DFT results

PBEsol on r2SCAN+rVV10 geometries predicts that B in place of Al paired with O in place of N at the 180° domain wall on (10-10) in wurtzite AlN (the zigzag inversion boundary IDB*, charge +1, defect at (0.333, 0.667, 0) and (-0.333, 0.333, 0) of the non-polar parent's cell, one defect per 93 Å² of wall) (remark: not checked against measurements; uncorrected for its images' field, which can attract the wall) has a binding energy to the wall (positive if they attract) of 0.341 eV and a size of its energy difference between the two domains of 0.000 eV.
HSE06 on r2SCAN+rVV10 geometries gives B_Al at the 180° domain wall parallel to (101̄0) in hexagonal wurtzite AlN (zigzag IDB*, εxx = εyy = -2% with z along the polar axis, charge q = 0, 1 defect per 92 Å² of domain wall) (remark: not checked against measurements) a binding energy to the wall (positive if they attract) of 0.237 eV and a size of its energy difference between the two domains of 0.000 eV.
HSE06 on r2SCAN+rVV10 geometries predicts that aluminum substituted for hafnium at the head-to-tail 90° domain wall on the (011) plane of HfO₂ (space group Pca2_1) (b↔c twin, operation (a,c,b), charge state -1, defect at (0, 0, 0) in the nonpolar parent cell, one defect per 74 Å² of domain wall) (remark: not checked against measurements; the periodic cell distorts the wall's potential step; the wall slides freely from some places; uncorrected for its images' field, which can attract the wall) has a binding energy to the wall (positive if they attract) of 0.264 eV.
r2SCAN on r2SCAN+rVV10 geometries predicts that the Sc-for-Al and O-for-N co-substitution pair at the (213̄0) 180° domain wall of wurtzite-structure AlN (an IDB* broken by a kink at every 2.5 cells, which steps forward by shifting these kinks along, carrying one defect of charge +1 on every 82 Å² of wall, placed at (0.333, 0.667, 0) and (0.333, 0.667, -0.5) in the cell of the non-polar parent) (remark: not checked against measurements; uncorrected for its images' field, which can attract the wall) has a binding energy to the wall (positive if they attract) of 0.077 eV and a size of its energy difference between the two domains of 0.295 eV.
HSE06 on r2SCAN+rVV10 geometries predicts that Al in place of Hf at the 180° domain wall on (010) in polar orthorhombic (Pca21) Hf0.5Zr0.5O2 (with the tetragonal pattern kept and the polar layers in register, cations ordered in planes that alternate along c, at -2% biaxial strain across the polar axis, charge -1, defect at (0, 0, 0) of the non-polar parent's cell, one defect per 53 Å² of wall) (remark: not checked against measurements; the periodic cell distorts the wall's potential step; a lower state, in which the wall leaves or distant rows reverse, isn't counted; uncorrected for its images' field, which can attract the wall) has a binding energy to the wall (positive if they attract) of 0.360 eV.
HSE06 on r2SCAN+rVV10 geometries gives a vacancy of oxygen at the 180-degree domain wall on (010) in polar orthorhombic (Pca21) ZrO₂ (locally Pbca, tetragonal mode reversed, no shift of the polar layers, q = +2, 3-coordinate O site, defect at (0.25, 0.75, 0.25) in the nonpolar parent cell, 54 Å² of wall per defect) (remark: not checked against measurements; uncorrected for its images' field, which can attract the wall) a binding energy to the wall (positive if they attract) of -0.002 eV and a size of its energy difference between the two domains of 0.001 eV.
HSE06 on r2SCAN+rVV10 geometries gives a proton bound to O at the 180° domain wall on (100) in tetragonal BaTiO3 (with a and b clamped to SrTiO3, charge +1, defect at (0.5, 0, 0.5) of the non-polar parent's cell, one defect per 65 Å² of wall) (remark: not checked against measurements; uncorrected for its images' field, which can attract the wall) a binding energy to the wall (positive if they attract) of 0.010 eV and a size of its energy difference between the two domains of 0.001 eV.
HSE06 on r2SCAN+rVV10 geometries predicts that Sr substituting for Hf at the 180° domain wall on (100) in ferroelectric orthorhombic (Pca2_1) Hf₀.₅Zr₀.₅O₂ (with the tetragonal pattern reversed and the polar layers in register, cations ordered in planes that alternate along c, charge -2, defect at (0, 0, 0) of the non-polar parent's cell, one defect per 51 Å² of wall) (remark: not checked against measurements; uncorrected for its images' field, which can attract the wall) has a binding energy to the wall (positive if they attract) of 0.285 eV and a size of its energy difference between the two domains of 0.011 eV.
r2SCAN+rVV10 gives O in place of N at the 180° domain wall on (21-30) in wurtzite AlN (an IDB* with a kink every 2½ cells, whose step moves those kinks, at -2% biaxial strain across the polar axis, charge +1, one defect per 81 Å² of wall) (remark: not checked against measurements; uncorrected for its images' field, which can attract the wall) a binding energy to the wall (positive if they attract) of 0.162 eV and a size of its energy difference between the two domains of 0.000 eV.
r2SCAN on r2SCAN+rVV10 geometries gives Hf_Al at the 180° domain wall parallel to (213̄0) in hexagonal wurtzite AlN (defect of charge +1, one per 82 Å² of domain wall, +2% biaxial strain at right angles to the polar axis, IDB* advancing by moving its pre-existing kinks (one every 2½ cells)) (remark: not checked against measurements; uncorrected for its images' field, which can attract the wall) a binding energy to the wall (positive if they attract) of 0.086 eV and a size of its energy difference between the two domains of 0.000 eV.
r2SCAN on r2SCAN+rVV10 geometries gives a vacancy of O at the 180° domain wall on (010) in polar orthorhombic (Pca21) HfO2 (with the tetragonal pattern reversed and the polar layers in register, which is locally Pbca, at +1% biaxial strain across the polar axis, charge 0, defect at (0.25, 0.25, 0.25) of the non-polar parent's cell, 4-fold O site, one defect per 53 Å² of wall) (remark: not checked against measurements) a binding energy to the wall (positive if they attract) of 0.007 eV and a size of its energy difference between the two domains of 0.000 eV.
r2SCAN on r2SCAN+rVV10 geometries gives polar orthorhombic Pca2₁ ZrO₂ with a proton bound to O at the 180° domain wall on (100) (unflipped tetragonal distortion, zero polar-layer shift across the wall, q = +1, defect at x = 0.25, y = 0.75, z = 0.25 of the nonpolar parent cell, 3-fold O site, areal density 1/(51 Å²) on the wall) (remark: not checked against measurements; the fixed cell favours places midway through a step; uncorrected for its images' field, which can attract the wall) a binding energy to the wall (positive if they attract) of -0.008 eV.
r2SCAN on r2SCAN+rVV10 geometries predicts that La in place of Ga at the 180° domain wall on (10-10) in wurtzite GaN (the zigzag inversion boundary IDB*, charge 0, one defect per 99 Å² of wall) (remark: not checked against measurements) has a binding energy to the wall (positive if they attract) of 0.133 eV and a size of its energy difference between the two domains of 0.000 eV.
r2SCAN+rVV10 predicts that La substituting for Hf at the 180° domain wall on (100) in ferroelectric orthorhombic (Pca2_1) HfO₂ (tetragonal motif maintained across the boundary, polar layers not offset, defect with charge -1 at (0.5, 0, 0.5) in the paraelectric parent cell, 51 Å² of boundary per defect) (remark: not checked against measurements; the fixed cell favours places midway through a step; uncorrected for its images' field, which can attract the wall) has a binding energy to the wall (positive if they attract) of 0.074 eV.
r2SCAN on r2SCAN+rVV10 geometries predicts that C_N at the 180° domain wall parallel to (213̄0) in hexagonal wurtzite AlN (stepped IDB* (a kink each 2½ cells), propagating through movement of those kinks, net defect charge -1, one defect in each 123 Å² of wall) (remark: not checked against measurements; uncorrected for its images' field, which can attract the wall) has a binding energy to the wall (positive if they attract) of 0.015 eV and a size of its energy difference between the two domains of 0.000 eV.
LDA on r2SCAN+rVV10 geometries predicts that H substituting for O at the 180° domain wall on (010) in ferroelectric orthorhombic (Pca2_1) Hf₀.₅Zr₀.₅O₂ (tetragonal pattern maintained, in-register polar layers, cation planes alternating along the c axis, defect charge +1, position (0.25, 0.75, 0.25) in nonpolar parent coordinates, O site with CN = 3, DW area per defect 53 Å²) (remark: not checked against measurements; uncorrected for its images' field, which can attract the wall) has a binding energy to the wall (positive if they attract) of 0.064 eV and a size of its energy difference between the two domains of 0.014 eV.
PBEsol on r2SCAN+rVV10 geometries predicts that Ta in place of Hf paired with N in place of O at the 180° domain wall on (010) in polar orthorhombic (Pca21) HfO2 (Pbca-like wall with tetragonal mode reversed and polar layers in registry, q = 0, defect pair at (0, 0, 0) and (0.25, -0.25, -0.25) in the nonpolar parent cell, 3-fold coordinated O site, one pair per 53 Å² of wall) (remark: not checked against measurements) has a binding energy to the wall (positive if they attract) of -0.004 eV and a size of its energy difference between the two domains of 0.392 eV.
HSE06 on r2SCAN+rVV10 geometries gives Gd in place of Hf at the 180° domain wall on (100) in polar orthorhombic (Pca21) Hf0.5Zr0.5O2 (with the tetragonal pattern reversed and the polar layers in register, cations ordered in planes that alternate along c, charge -1, defect at (0, 0, 0) of the non-polar parent's cell, one defect per 51 Å² of wall) (remark: not checked against measurements; uncorrected for its images' field, which can attract the wall) a binding energy to the wall (positive if they attract) of 0.179 eV and a size of its energy difference between the two domains of 0.007 eV.
HSE06 on r2SCAN+rVV10 geometries predicts that Mg substituting for Hf at the 180° domain wall on (010) in ferroelectric orthorhombic (Pca2_1) Hf₀.₅Zr₀.₅O₂ (tetragonal distortion pattern retained, polar layers in registry, alternating (001) cation planes, q = -2, defect at fractional coordinates (0, 0, 0) of the nonpolar parent, 53 Å² of wall per defect) (remark: not checked against measurements; the wall slides freely from some places; uncorrected for its images' field, which can attract the wall) has a binding energy to the wall (positive if they attract) of 0.038 eV.
r2SCAN+rVV10 gives Y in place of Al at the 180° domain wall on (21-30) in wurtzite AlN (an IDB* with a kink every 2½ cells, whose step moves those kinks, at +2% biaxial strain across the polar axis, charge 0, one defect per 82 Å² of wall) (remark: not checked against measurements) a binding energy to the wall (positive if they attract) of 0.147 eV and a size of its energy difference between the two domains of 0.000 eV.
LDA on r2SCAN+rVV10 geometries gives the Mg-for-Al and O-for-N co-substitution pair at the (112̄0) 180° domain wall of wurtzite-structure AlN (armchair wall between inversion domains, defect charge 0, coordinates (0.333, 0.667, 0) and (0.333, 0.667, -0.5) referred to the nonpolar parent cell, one complex in 107 Å² of wall) (remark: not checked against measurements) a binding energy to the wall (positive if they attract) of 0.082 eV and a size of its energy difference between the two domains of 0.492 eV.
PBEsol on r2SCAN+rVV10 geometries gives Sc in place of Ga paired with O in place of N at the 180° domain wall on (10-10) in wurtzite GaN (the zigzag inversion boundary IDB*, charge +1, defect at (0.333, 0.667, 0) and (-0.333, 0.333, 0) of the non-polar parent's cell, one defect per 99 Å² of wall) (remark: not checked against measurements; uncorrected for its images' field, which can attract the wall) a binding energy to the wall (positive if they attract) of 0.271 eV and a size of its energy difference between the two domains of 0.000 eV.
r2SCAN+rVV10 gives a (Sc_Al)₂ complex at the 180° domain wall lying in the (101̄0) plane of wurtzite AlN (zigzag-type inversion domain wall (IDB*), charge 0, defect occupying (0.333, 0.667, 0) and (-0.333, 0.333, -0.5) of the non-polar reference cell, one per 93 Å² of wall) (remark: not checked against measurements) a binding energy to the wall (positive if they attract) of 0.154 eV and a size of its energy difference between the two domains of 0.000 eV.
r2SCAN on r2SCAN+rVV10 geometries predicts that Sr_Zn at the 180° domain wall parallel to (213̄0) in hexagonal wurtzite ZnO (stepped IDB* (a kink each 2½ cells), propagating through movement of those kinks, net defect charge 0, one defect in each 89 Å² of wall) (remark: not checked against measurements) has a binding energy to the wall (positive if they attract) of 0.122 eV and a size of its energy difference between the two domains of 0.000 eV.